At the r2SCAN+SOC level, the Ta-Pt compound TaPt₅ (Cmmm) (under 2 GPa) shows a DOS near E_F (about ±0.2 eV) of 0.682 states/eV per atom.